Q: What does r2SCAN give for the Li2GeO3 (1 0 0) surface (space group Cmc21) (Li termination above O, from the bulk band edges)?
A: The CBM depth below vacuum is 2.03 eV.

Q: What does HSE06 give for the Ti2Pt2GaBi (0 0 1) surface (space group I-42d) (a half layer of Pt termination above Ti, from the bulk band edges)?
A: The CBM depth below vacuum is 3.46 eV.

Task: estimate the HSE06 result for the La2ScRhO6 (0 1 0) surface (space group P21/c) (2 O termination above La, from the bulk band edges).
Answer: CBM depth below vacuum 2.01 eV

Task: estimate the HSE06 result for the ZnMn2F6 (0 0 1) surface (space group P42/mnm) (a half layer of ZnF2 termination above MnF2, from the bulk band edges).
Answer: CBM depth below vacuum 2.04 eV

Task: estimate the r2SCAN result for the RbVO2(SeO4)·3H2O (0 0 1) surface (space group P21) (O termination above H, from the bulk band edges).
Answer: CBM depth below vacuum 4.28 eV

Q: What does r2SCAN give for the wolframite-type MgWO4 (0 1 0) surface (space group P2/c) (2 O termination above Mg, from the bulk band edges)?
A: The CBM depth below vacuum is 3.47 eV.

Q: What does HSE06 give for the La(H2PO2)3·H2O (0 1 -1) surface (space group P-1) (H termination above H, 2 H, P and O, from the bulk band edges)?
A: The CBM depth below vacuum is 0.31 eV.

Task: estimate the r2SCAN result for the (10-10) surface of Al4SiC4 (space group P63mc) (ending in Al3C2 over Al2Si2C4, from the bulk band edges).
Answer: CBM depth below vacuum 3.09 eV